First-principles data

When monoclinic In2Ag2Se3S (space group Pc, no. 7) is calculated with HSE12s (remark: doubtful: it includes the strain energy of another functional's geometry), the energy of mixing ΔE_mix (reference states: AgInS2 and AgInSe2, both in space group Pna21) is 0.625 meV per atom.
We ran PBEsol on triclinic In4Ag4Se5S3 (space group P1, no. 1) and found that its energy of mixing ΔE_mix (reference states: AgInS2 and AgInSe2, both in space group Pna21) is 1.659 meV per atom.